At the PBEsol level, Pt3Cu2 [R-3m] shows a second-order elastic constant C33 of 348.5 GPa, a second-order elastic constant C44 of 51.05 GPa, a maximum zone-centre phonon frequency ω_max of the modelled cell of 260.1 cm-1, a Voigt-Reuss-Hill Poisson ratio ν_VRH of 0.349, an isotropic aggregate V_P of 4.478 km s⁻¹ and an isotropic aggregate V_S of 2.156 km s⁻¹. According to PBEsol, MoCoIr2 [P4/mmm] has a second-order elastic constant C33 of 535.1 GPa, a second-order elastic constant C44 of 211.5 GPa, a maximum zone-centre phonon frequency ω_max of the modelled cell of 205.5 cm-1, a Voigt-Reuss-Hill Poisson ratio ν_VRH of 0.262, an isotropic aggregate V_P of 5.949 km s⁻¹ and an isotropic aggregate V_S of 3.381 km s⁻¹.